amorphous Ga-Zn oxide (Ga:Zn = 5:1), Ga atom (bonded to 4 O at 1.81 to 1.95 Å), defect-free, quenched sample 7 / r2SCAN (remark: such values missed their lab check; a learned potential made the glass) / nuclear quadrupole coupling constant C_Q of ⁷¹Ga 28.3 MHz / quadrupolar asymmetry 0.05
amorphous Ga-Zn oxide (Ga:Zn = 2:1), Ga atom (neighbours O at 1.82, 1.83, 1.88 and 1.89 Å; nearest metal Zn at 2.85 Å; 3.8 Å from the defect) at interstitial H (charge +1; as a hydroxyl; nearest metals Ga at 2.3 Å, Zn at 2.6 Å, Zn at 2.6 Å, Ga at 3.0 Å and Zn at 3.3 Å) / r2SCAN (remark: such values missed their lab check; a learned potential made the glass) / nuclear quadrupole coupling constant C_Q of ⁷¹Ga 14.4 MHz / quadrupolar asymmetry 0.79